KTl2MnCl6 in P-1 | r²SCAN+U+rVV10 shifted to the HSE06 gap | calculated energy difference ΔE (absorption onset minus band gap) 0.11 eV | photon energy at which the direct absorption coefficient reaches 10 μm⁻¹ 4.59 eV | α_direct at λ = 589 nm 3.1 per μm | ideal solar cell efficiency for a 0.5 μm thick absorber with direct absorption only 21.5 %
AlPSe3 in C2/m | r²SCAN+rVV10 | electron effective mass m* 0.32 m0
C8H7BrO2 in P21 | r²SCAN+rVV10 | electron effective mass m* 3.50 m0
Cs4Ag3CuF12 in Im-3m | DFT (r2SCAN) | mean atomic volume 16.9 A^3/atom
Na4BaPd3F12 in Im-3 | DFT (r2SCAN) | r²SCAN energy gap without spin-orbit interaction 1.92 eV
PaCl3 in Cmcm | r²SCAN+rVV10 | conduction-band effective mass along c 0.63 m0
Cs3PaPu2Te6 in C2/m | r²SCAN+rVV10 | Pa magnetic moment 1.18 μB | Pu magnetic moment 5.23 μB
AgIn3Te4 in P-4m2 | r²SCAN+rVV10 | per-atom electron population of the occupied Ag(4d) states 9.9 | normalized first moment of the occupied Ag 4d projected density of states about the VBM -4.00 eV | per-atom electron population of the occupied In(5s) states 1.4 | normalized first moment of the occupied In 5s projected density of states about the VBM -5.01 eV | per-atom electron population of the occupied In(5p) states 1.5 | per-atom electron population of the occupied Te(5s) states 1.7
SrSn(PO4)2 in C2/m | r²SCAN shifted to the HSE06 gap | refractive index n along [010] at λ = 589 nm 1.64 | 589 nm refractive index along an indicatrix axis inclined at 14° to a 1.65 | n (λ = 589 nm, E at 10° to c) 1.69
MgRh3In2 in P-3m1 | DFT (r2SCAN) | bare conduction-electron plasma energy E_p 4.35 eV | minimum unscreened plasma energy over polarizations 3.42 eV | lowest plasmon energy 15.07 eV | plasmonic figure of merit −ε′/ε″ at 633 nm 0.02 | opaque-surface solar absorptance α_sol 44 % | luminous transmittance of a 10 nm thick film 25 %
Cs2ZrAg2Po4 in C222 | r²SCAN+rVV10 | effective electron mass in the a direction 0.48 m0 | conduction-band effective mass along c 0.74 m0 | m_e*[010] 1.2 m0
Y5SnGe2 in I4/mcm | DFT (r2SCAN) | mean Sn spin magnetic moment including the spin polarization it induces 0.05 μB
triclinic calcium arsenate fluoride apatite | DFT (r2SCAN) | elastic constant C45 4.1 GPa | elastic constant C46 -2.9 GPa | elastic constant C56 -5.5 GPa
SrWF5 in C2/c | hybrid DFT (HSE06) | calculated E_g 3.15 eV
Sr2BiGaO6 in I4/m | DFT (r2SCAN) | per-atom electron population of the occupied Bi(6s) states 1.0 | normalized first moment of the occupied Bi 6s projected density of states about the VBM -8.77 eV | per-atom electron population of the occupied Bi(6p) states 1.1 | normalized first moment of the occupied Bi 6p projected density of states about the VBM -3.96 eV | per-atom electron population of the occupied Ga(4s) states 0.5 | normalized first moment of the occupied Ga 4s projected density of states about the VBM -5.98 eV
Y3Sc2 in C2/c | DFT (r2SCAN) | unscreened plasma frequency 2.46 eV | RMS Fermi velocity 2.71 ×10⁵ m/s | product of resistivity and mean free path 23.7 ×10⁻¹⁶ Ω m² | smallest principal plasma frequency 2.17 eV | plasma frequency along the direction where it is highest 2.95 eV | ρλ product along the best axis 16.9 ×10⁻¹⁶ Ω m²
Er2MgS4 in Fd-3m | r²SCAN shifted to the HSE06 gap (remark: 4f levels left out) | static refractive index n(0) 2.24 | electronic dielectric constant 5.04 | n(589 nm) 2.35 | Abbe number (ν_d) 15 | photon energy at which the direct absorption coefficient reaches 1 μm⁻¹ 3.57 eV | calculated energy difference ΔE (absorption onset minus band gap) 0.77 eV
RbAgMnCl5 in C2/c | r²SCAN+U+rVV10 | ΔH_f -1.35 eV atom⁻¹
C6H15NO4 in C2 | r²SCAN+rVV10 | principal EFG component V_zz at the N site 2.12 ×10²¹ V/m² | EFG asymmetry parameter η at the N site 0.20 | N quadrupolar coupling constant C_Q (absolute value) 1.05 MHz | highest N NQR frequency 0.838 MHz
LaPdSi2 in Cmcm | DFT (r2SCAN) | real dielectric function ε_1(633 nm) -1.1 | imaginary part of the dielectric function at 633 nm 16
MnRhPdCu in Pma2 | DFT (r2SCAN) | mean atomic volume 13.6 A^3/atom
MgCoP2O7 in P21/c | r²SCAN+U shifted to the HSE06 gap | static refractive index n(0) 1.65 | electronic dielectric constant 2.74 | n(589 nm) 1.67 | zero-frequency electronic birefringence Δn(0) 0.021 | birefringence Δn at 589 nm 0.021 | Abbe number (ν_d) 71
CsSr2BiO5 in Immm | DFT (r2SCAN) | principal EFG component V_zz at the Cs site 17.1 ×10²¹ V/m² | EFG asymmetry parameter η at the Cs site 0.30 | Cs quadrupolar coupling constant C_Q (absolute value) 1.42 MHz | highest Cs NQR frequency 0.301 MHz | principal EFG component V_zz at the Sr site 4.48 ×10²¹ V/m² | EFG asymmetry parameter η at the Sr site 0.19
ordered Cs1.5Rb0.5SeO3 in P-3m1 | r²SCAN+rVV10 | electron effective mass m* 2.70 m0